Calculated properties

tetragonal Mg3SSe2 (I-4m2) was studied in r2SCAN, where its shear modulus (Hill average) equals 19.00 GPa, its Young's modulus (Hill average) equals 50.94 GPa, its elastic constant C11 equals 85.61 GPa, its elastic constant C12 equals 28.86 GPa and its elastic constant C13 equals 46.13 GPa.
Within PBEsol, monoclinic Tl2BiSbTe4 (C2/m) is found to have a shear modulus (Hill average) of 21.56 GPa, a Young's modulus (Hill average) of 53.84 GPa, a Poisson's ratio (Hill average) of 0.249, a longitudinal speed of sound in a polycrystal of 2.866 km/s, a transverse speed of sound in a polycrystal of 1.657 km/s and an elastic Debye temperature of 170.7 K.
Within MACE-MPA-0 (machine-learned potential), trigonal BaMg2Sb2 (P-3m1) is found to have a shear modulus (Hill average) of 23.06 GPa, a Young's modulus (Hill average) of 57.72 GPa, an elastic constant C11 of 71.70 GPa, an elastic constant C12 of 25.62 GPa, an elastic constant C13 of 24.76 GPa and an elastic constant C33 of 57.24 GPa.
Within PBEsol, tetragonal Ba2SnPbO6 (P4/mmm) is found to have a shear modulus (Hill average) of 79.69 GPa, a Young's modulus (Hill average) of 198.0 GPa, a Poisson's ratio (Hill average) of 0.242, a longitudinal speed of sound in a polycrystal of 5.489 km/s, a transverse speed of sound in a polycrystal of 3.201 km/s and an elastic Debye temperature of 429.8 K.
orthorhombic NbV2WSi8 (Pmmm) was studied in PET-OMat-S (machine-learned potential), where its shear modulus (Hill average) equals 128.1 GPa, its Young's modulus (Hill average) equals 308.7 GPa, its Poisson's ratio (Hill average) equals 0.205, its longitudinal speed of sound in a polycrystal equals 7.497 km/s, its transverse speed of sound in a polycrystal equals 4.564 km/s and its elastic Debye temperature equals 629.2 K.
Within PBE, KCl is found to have a shear modulus (Hill average) of 9.23 GPa, a Young's modulus (Hill average) of 23.28 GPa, an elastic constant C11 of 36.16 GPa, an elastic constant C12 of 6.33 GPa and an elastic constant C44 of 6.62 GPa. As measured, it has a shear modulus of 9.47 GPa (300 K, isotropic average from single-crystal constants), a Young's modulus of 25 GPa (cubic, 293 K, polycrystalline average calculated from single-crystal elastic data), a C11 of 39.8 GPa (rock-salt, single crystal, 293 K), a C12 of 6.6 GPa (single crystal, 300 K, adiabatic) and a C44 of 6.3 GPa (300 K).
Within PBEsol, trigonal Ce2GdO3 (P-3m1) is found to have a shear modulus (Hill average) of 90.81 GPa, a Young's modulus (Hill average) of 229.3 GPa, an elastic constant C11 of 272.4 GPa, an elastic constant C12 of 87.19 GPa, an elastic constant C13 of 120.4 GPa and an elastic constant C33 of 246.6 GPa.
trigonal ordered Hg0.5Zn0.5Se (P3m1) was studied in MACE-MPA-0+D3(BJ) (machine-learned potential), where its shear modulus (Hill average) equals 14.62 GPa, its Young's modulus (Hill average) equals 40.15 GPa, its elastic constant C11 equals 69.53 GPa, its elastic constant C12 equals 44.19 GPa, its elastic constant C13 equals 37.37 GPa and its elastic constant C33 equals 102.7 GPa.
Within MACE-MPA-0 (machine-learned potential), rhombohedral ordered Ge1.5Si1.5N4 (R3) is found to have a shear modulus (Hill average) of 118.2 GPa, a Young's modulus (Hill average) of 299.7 GPa, an elastic constant C11 of 394.8 GPa, an elastic constant C12 of 136.5 GPa, an elastic constant C13 of 110.7 GPa and an elastic constant C33 of 428.5 GPa.
CeCuBi (F-43m) was studied in PET-OMat-S (machine-learned potential), where its shear modulus (Hill average) equals 25.93 GPa, its Young's modulus (Hill average) equals 68.39 GPa, its elastic constant C11 equals 115.9 GPa, its elastic constant C12 equals 36.35 GPa, its elastic constant C44 equals 19.34 GPa and its Poisson's ratio (Hill average) equals 0.319.
cubic W6PtAg (Pm-3) was studied in EAM (force field), where its shear modulus (Hill average) equals 133.5 GPa, its Young's modulus (Hill average) equals 349.6 GPa, its elastic constant C11 equals 547.1 GPa, its elastic constant C12 equals 185.3 GPa and its elastic constant C44 equals 108.8 GPa.
rhombohedral WS2 was studied in SevenNet-l3i5+D3(BJ) (machine-learned potential), where its shear modulus (Hill average) equals 32.97 GPa, its Young's modulus (Hill average) equals 84.49 GPa, its energy relative to the trigonal prismatic (2H) structure equals -3.06 meV/atom and its Poisson's ratio (Hill average) equals 0.281. When WS2 (P63/mmc) is measured, the Young's modulus is 302.4 GPa (monolayer).